DFT results

HSE06 on r2SCAN geometries gives a Ga atom (bonded to 4 O; 3.55 Å from the defect) at an O vacancy (charge 0; the missing O was bonded to 2 In and 2 Zn; nearest metals In at 1.6 Å, In at 1.9 Å, Zn at 2.4 Å, Zn at 3.1 Å and Ga at 3.6 Å) in a-InGaZnO4 (low density, 5.53 g/cc) (remark: such values missed their lab check; a learned potential made the glass) a quadrupole coupling C_Q of ⁷¹Ga of -18.7 MHz.